{"formula": "rhombohedral Cu2TaNbO6", "sg": "R-3, no. 148", "case": "1 + 1 superlattice", "xc": "LDA", "D_calc [g/cm3]": 7.720, "mean distance to the closest neighbouring atom [angstrom]": 1.944, "lattice parameter a [angstrom]": 5.114, "cell length c [angstrom]": 14.16, "Nb–neighbour distance averaged over the 6 closest atoms [angstrom]": 1.991, "Ta–neighbour distance averaged over the 6 closest atoms [angstrom]": 1.990}
{"formula": "orthorhombic Sc2TaNbO8", "sg": "Pmmm, no. 47", "case": "1 + 1 superlattice", "xc": "PBE", "D_calc [g/cm3]": 5.595, "mean distance to the closest neighbouring atom [angstrom]": 2.011, "lattice parameter a [angstrom]": 3.136, "b-axis length [angstrom]": 6.714, "cell length c [angstrom]": 6.931, "Ta–neighbour distance averaged over the 6 closest atoms [angstrom]": 2.012}
{"formula": "PtAu", "sg": "P4/nmm", "case": "2 + 2 superlattice", "xc": "PBE", "D_calc [g/cm3]": 19.46, "mean distance to the closest neighbouring atom [angstrom]": 2.821, "lattice parameter a [angstrom]": 2.842, "cell length c [angstrom]": 8.282, "Pt–neighbour distance averaged over the 12 closest atoms [angstrom]": 2.844, "Au–neighbour distance averaged over the 12 closest atoms [angstrom]": 2.899}
{"formula": "InGaPAs", "sg": "Pm", "case": "1 + 1 superlattice", "xc": "PBE", "D_calc [g/cm3]": 4.822, "mean distance to the closest neighbouring atom [angstrom]": 2.478, "lattice parameter a [angstrom]": 5.871, "b-axis length [angstrom]": 4.125, "cell length c [angstrom]": 8.260, "β (conventional cell) [deg]": 90.01}